First-principles data

| compound | space group | functional | result |
|---|---|---|---|
| K4La4S11SeTl8 | Pm | r2SCAN+rVV10 | maximum acousto-optical figure of merit n⁶p²/(ρv³) for longitudinal sound waves 678.40 10⁻¹⁵ s³/kg; maximum n⁷p²/(ρv) for Brillouin scattering 3464 10⁻⁹ m² s/kg; pressure dependence of the mean index of refraction d⟨n⟩/dP 88.26 10⁻³ per GPa |
| B4TiV2(101) surface | Immm | r2SCAN meta-GGA | surface energy σ 3.4 J/m2 |